DFT results

Crystal & Functional & Remark & Result \\
\hline
surface reaction CH2CHCH2_ads → CH2CCH2_ads + H_ads on single-crystal Ru(0001) & harmonic transition-state theory on rev-vdW-DF2 & this method missed its lab check on barriers & log10 of the rate constant of the forward reaction in s⁻¹ at 200 °C 9.6; log10 of the rate constant of the forward reaction in s⁻¹ at 300 °C 10.3; log10 of the rate constant of the forward reaction in s⁻¹ at 400 °C 10.7; log10 of the site-normalized backward rate constant in s⁻¹ at unit coverages, 300 °C 8.4 \\
the reaction BC* → B* + C* on Rh(111) & harmonic transition-state theory on RPBE//rev-vdW-DF2 & - & log10 of the rate constant of the forward reaction in s⁻¹ at 200 °C 3.8; log10 of the rate constant of the forward reaction in s⁻¹ at 300 °C 5.4; log10 of the rate constant of the forward reaction in s⁻¹ at 400 °C 6.6; log10 of the site-normalized backward rate constant in s⁻¹ at unit coverages, 300 °C 3.7 \\
step AlI(ad) + H(ad) → HI(ad) + Al(ad) on the Mo (111) facet & harmonic transition-state theory on RPBE//rev-vdW-DF2 & only an estimate, as no saddle converged & 200 °C forward rate constant per site at unit coverages, log10(k/s⁻¹) -11.0; 300 °C forward rate constant per site at unit coverages, log10(k/s⁻¹) -6.7; 400 °C forward rate constant per site at unit coverages, log10(k/s⁻¹) -3.7; log10 of the site-normalized backward rate constant in s⁻¹ at unit coverages, 300 °C 9.6 \\
the reaction Ir(CH2CHCH2)3* + O* → Ir(CH2CHCH2)2(CH2CHCH)* + OH* on Ir(211) & harmonic transition-state theory on RPBE//rev-vdW-DF2 & - & 200 °C forward rate constant per site at unit coverages, log10(k/s⁻¹) -11.3; 300 °C forward rate constant per site at unit coverages, log10(k/s⁻¹) -7.2; 400 °C forward rate constant per site at unit coverages, log10(k/s⁻¹) -4.3; log10 of the site-normalized backward rate constant in s⁻¹ at unit coverages, 300 °C -10.6 \\